With r2SCAN+U, we obtain for CuFe$_2$Ti$_3$(PO$_4$)$_6$ in P1, no. 1 a V/N of 12 Å³/atom. With r2SCAN, we obtain for Ni$_5$Pt$_6$Ga in Immm, no. 71 a Fermi-level density of states of 0.88 per eV per atom. With r2SCAN+rVV10, we obtain for Cs$_2$(N$_3$)Cl in P4/mbm, no. 127 a Cs 5p PDOS per atom integrated over occupied states of 6.0, a VBM-referenced center of mass of the occupied Cs 5p partial DOS of -7.30 eV, a N 2p PDOS per atom integrated over occupied states of 3.3, a VBM-referenced center of mass of the occupied N 2p partial DOS of -3.99 eV, a Cl 3p PDOS per atom integrated over occupied states of 5.8 and a VBM-referenced center of mass of the occupied Cl 3p partial DOS of -1.69 eV. With HSE06, we obtain for Ba$_2$Pd$_4$BiSb$_3$ in P-4m2, no. 115 a computed SOC-corrected band gap of 0.00 eV. Calculations on HfTiIn$_2$ in P4/mmm, no. 123 with r2SCAN yield a reflectance at a wavelength of 450 nm of 45 %, a reflectance at a wavelength of 550 nm of 48 %, a reflectance at a wavelength of 633 nm of 51 % and a reflectance at a wavelength of 650 nm of 52 %. With r2SCAN, we obtain for Sr$_2$Au$_2$Sn in C2/c, no. 15 a V$_{zz}$(Sr) of 3.14 ×10²¹ V/m², a η$_Q$(Sr) of 0.45, a magnitude of C$_Q$(Sr) of 23.1 MHz, a highest Sr NQR frequency of 3.79 MHz, a V$_{zz}$(Sn) of 8.22 ×10²¹ V/m² and a η$_Q$(Sn) of 0.22. With r2SCAN, we obtain for CaMg$_3$Sn$_2$ in C2/m, no. 12 a V/N of 26 Å³/atom. With r2SCAN, we obtain for BaWN$_3$ in P2, no. 3 a formation energy per atom of -0.7 eV/atom.